Simulation summary

α-cristobalite SiO2(101) slab bearing 4.9 single silanols (≡Si-OH) per square nanometer of surface, gain peak (mostly the antisymmetric O-C stretch of CH bonded to two O) in the infrared difference spectrum (after less before, reacting groups only, field normal to the surface, 20 cm-1 line width) of the step O-Ru(C5H5)* + HCOOH → O-Ru(O2CH)* + CpH (earlier: RuCp2 binds at O-H and loses Cp as CpH), 1.6 nm² cell / r2SCAN+rVV10 (remark: such values missed their lab check in r2SCAN+rVV10; the product may have lower forms) / harmonic normal-mode frequency: 1540 1/cm